First-principles data

Compound	Space group	Functional	Result	experiment
Ta3Mo7	#12	r2SCAN	imaginary part of the interband dielectric function at 3 eV 20; imaginary part of the interband dielectric function at 5 eV 19	-
Tb2MgPd2	P4/mbm	r2SCAN	position of the reflectivity dip 440 nm; dip reflectance 47 %	-
HfZrIrPd	#216	r2SCAN	D(EF) 0.76 per eV per atom	-
La2MgPtO6	R-3	r2SCAN	effective mass of conduction electrons within the a–b plane 2.0 mₑ; c-axis electron effective mass 1.6 mₑ	-
Hf6MnFe5	Immm	r2SCAN	density of states at the Fermi energy including spin-orbit interaction 0.21 per eV per atom; cohesive energy per atom with spin-orbit coupling (SOC) 5.32 eV per atom	-
KPmTe4	#125	r2SCAN+rVV10	VB1–VB2 splitting 0.71 eV	-
NaBe2InF8	#12	r2SCAN	principal EFG component Vzz at the Na site -2.13 ×10²¹ V/m²; Na quadrupolar asymmetry parameter ηQ 0.17; size of the Na NMR quadrupolar coupling CQ 5.35 MHz; highest NQR transition frequency for Na 2.69 MHz; principal EFG component Vzz at the Be site -0.46 ×10²¹ V/m²; Be quadrupolar asymmetry parameter ηQ 0.18	-
Mn(OH)Cl	Pnma	r2SCAN+U+rVV10	electron band mass 0.39 mₑ	-
corundum-type Co2O3	-	r2SCAN+U shifted to the HSE06 gap	index of refraction at 589 nm for light polarized perpendicular to the c-axis 2.78; nc(589 nm) 2.87	-
K3Li2ZnF8	C2/m	r2SCAN	average volume per atom 14.3 Å³ per atom	-
La2AuZn4Ge3	#115	r2SCAN	imaginary part of the interband dielectric function at 3 eV 19; imaginary part of the interband dielectric function at 5 eV 7.7	-
MgNi2RhN	#123	r2SCAN	elastic stiffness constant C11 303 GPa; elastic stiffness constant C12 146 GPa; elastic stiffness constant C13 135 GPa; elastic stiffness constant C33 329 GPa; elastic stiffness constant C44 49.0 GPa; elastic stiffness constant C66 65.5 GPa	-
Ba3Np2VO9	P-3m1	r2SCAN	minimum vanadium–oxygen bond distance d_min 2.00 angstrom; minimum neptunium–oxygen bond distance d_min 2.18 angstrom; minimum barium–oxygen bond distance d_min 2.97 angstrom	-
Zr2SnSb3	#115	r2SCAN	shear modulus G 43.5 GPa; modulus of elasticity in tension 113 GPa; Poisson coefficient 0.29; ρ 7.61 g/cm3; B 91.3 GPa; elastic anisotropy index Aᵁ 1.5	-
CsRh(SO4)2	P-3	r2SCAN	Bader partial charge averaged over Cs sites 0.93 e; Bader partial charge averaged over Rh sites 1.58 e; Bader partial charge averaged over S sites 4.06 e; Bader partial charge averaged over O sites -1.33 e	-
C6H16Ag2Br4N2	#14	r2SCAN+rVV10 shifted to the HSE06 gap	RI (long-wavelength limit) 1.79; electronic part of the relative permittivity (εel) 3.21; real refractive index (589 nm) 1.83; static electronic birefringence 0.035; birefringence at a wavelength of 589 nm 0.037; Abbe's number 29	-
AgP2	#14	r2SCAN	energy above the ground-state hull 0.0 meV atom⁻¹; atomisation energy per atom 3.26 eV per atom; ρ 4.96 g/cm3	density 5.01 g/cm³
AgIn6Bi2	P21/c	r2SCAN+rVV10	Bader partial charge averaged over Ag sites -0.34 e; Bader partial charge averaged over In sites 0.13 e; Bader partial charge averaged over Bi sites -0.23 e	-
Ra2AgBr6	#14	r2SCAN+rVV10	Bader volume averaged over Ag sites 18.1 Å3; Bader volume averaged over Ra sites 30.7 Å3; Bader volume averaged over Br sites 37.6 Å3	-
Zr2Ni4AlSi3	#115	r2SCAN	enthalpy of formation -0.81 eV per atom	-
Ni2PdZn4	I4/mmm	r2SCAN	minimum nickel–zinc bond distance d_min 2.50 angstrom; minimum palladium–zinc bond distance d_min 2.50 angstrom	-
Ni2AuSn	#59	r2SCAN	imaginary part of the interband dielectric function at 3 eV 13; imaginary part of the interband dielectric function at 5 eV 13	-
Y3Se2S	Immm	r2SCAN	real part of the dielectric function at 633 nm -6.4; absorptive part ε2 of the complex permittivity for 633 nm light 3.6	-
Hf5Ru4In	#123	r2SCAN	minimum hafnium–ruthenium bond distance d_min 2.78 angstrom; minimum hafnium–indium bond distance d_min 3.19 angstrom	-